Calculated properties

Task: estimate the DFT (PBE) result for δ′-NbN (remark: without LO-TO splitting).
Answer: maximum zone-center phonon frequency (no LO-TO splitting) 636 1/cm

Q: What does DFT (PBE) give for B2 AuZn (remark: without LO-TO splitting)?
A: The maximum zone-center phonon frequency (no LO-TO splitting) is 129 1/cm.

Q: What does DFT (r2SCAN) give for Sn2Ge3Si3 (space group Pm) (-1.2% biaxial strain in the (001) plane)?
A: The average volume per atom is 24 Å³/atom.

Q: What does DFT (PBE) give for LaGe2TaO6 (space group P4/mmm) (remark: doubtful: it includes the strain energy of another functional's geometry)?
A: The formation energy per atom is -1.6 eV/atom.

Q: What does DFT (PBE) give for Dy2Fe2Zn (space group Fdd2)?
A: The average volume per atom is 19 Å³/atom.

Task: estimate the rigid-ion Morse (force field) result for MgZnSn2O6 (space group R3) (at 6 GPa).
Answer: average volume per atom 11 Å³/atom

Task: estimate the rSCAN result for Al (space group I-43d) (remark: doubtful).
Answer: near-Fermi-level density of states (DOS, window half-width ≈ 0.2 eV) 0.372 states/eV per atom

Q: What does MACE-MPA-0 (machine-learned potential) give for Cr2SeTe (space group Pmn2_1) (+1.6% uniaxial strain along [100]) (remark: doubtful)?
A: The energy relative to the unstrained structure is 0.942 meV atom⁻¹ and the uniaxial stress (+ tensile, − compressive) is 0.897 GPa.